DFT results

According to r²SCAN, Sb incorporated on the Ti sublattice (Sb_Ti) in orthorhombic ScAgTiS4 in #74 (1 in 4) (remark: doubtful) has a M_tot per cell of 0.121 Bohr magnetons and a largest atomic spin magnetic moment of 0.028 Bohr magnetons.
According to HLE17, a neutral Sc-on-Tl antisite (site 2 of 2) in RbScTl2I6 in R3 (30-atom cell) has a M_tot per cell of 2 Bohr magnetons and a largest atomic spin magnetic moment of 0.659 Bohr magnetons.
At the r²SCAN level, a neutral Ge-on-As antisite (Ge_As) in monoclinic Fr2GeAs2 in #15 (30-atom cell) shows a M_tot per cell of 1 Bohr magnetons and a largest atomic spin magnetic moment of 0.287 Bohr magnetons.
According to PBEsol, Zn substituting for B in Ba2MgB2O6 in R-3m (1 in 8) has a M_tot per cell of 0.997 Bohr magnetons and a largest atomic spin magnetic moment of 0.177 Bohr magnetons.
According to PBEsol, Bi incorporated on the Ti sublattice (Bi_Ti) in rhombohedral SnB2TiO6 in #148 (1 in 4) has a M_tot per cell of 1 Bohr magnetons and a largest atomic spin magnetic moment of 0.206 Bohr magnetons.
At the HSE06 level, Ag incorporated on the Zn sublattice (Ag_Zn) (site 4 of 6) in trigonal MgZn3S2Se2 in #156 (1 in 18) (remark: doubtful) shows a M_tot per cell of 0.000 Bohr magnetons and a largest atomic spin magnetic moment of 0.000 Bohr magnetons.
At the r²SCAN level, Sb incorporated on the Se sublattice (Sb_Se) (site 4 of 4) in 4M-YSeF (1 in 16) shows a M_tot per cell of 1 Bohr magnetons and a largest atomic spin magnetic moment of 0.426 Bohr magnetons.
According to r²SCAN, Na incorporated on the Ta sublattice (Na_Ta) in double perovskite Sr2AlTaO6 in #225 (1 in 4) (remark: doubtful: the moment doesn't fit the electron count, so bands are partly filled on this k-mesh) has a M_tot per cell of 3.597 Bohr magnetons and a largest atomic spin magnetic moment of 0.334 Bohr magnetons.